{"formula": "Co4Ni2Pt(11-20) surface", "sg": "R3m, No. 160", "case": "3.8 Å film", "xc": "GGA-PBEsol", "net spin moment [μ_B/atom]": 1.33}
{"formula": "Ag6GaSn", "sg": "P4/mmm, No. 123", "xc": "r2SCAN meta-GGA", "remark": "doubtful", "near-Fermi-level density of states (DOS, window half-width ≈ 0.4 eV) [states/eV per atom]": 0.277}
{"formula": "AsNaO4Zn(100) surface", "sg": "I-4, No. 82", "case": "7.7 Å film", "xc": "r2SCAN meta-GGA", "E_vac − E_CBM [eV]": 4.01}
{"formula": "Pd2Si", "sg": "Fm-3m, No. 225", "case": "gallium-on-silicon substitution (Ga(Si)), 1 in 8", "xc": "r2SCAN meta-GGA", "a [Å]": 5.704, "mean dopant–neighbour distance over the 8 closest atoms [Å]": 2.524, "relative change in volume per atom [%]": 0.653}